Simulation summary

PbSi2CGe2 (space group Imm2) (on the lattice of SnSi2CGe2) was studied in PET-MAD-S 1.6 (machine-learned potential) (remark: without LO-TO splitting), where its highest-frequency Γ mode without LO–TO splitting equals 552 1/cm.
V3C2Si (space group P63/mmc) was studied in DFT-PBEsol (remark: without LO-TO splitting), where its highest-frequency Γ mode without LO–TO splitting equals 711 1/cm.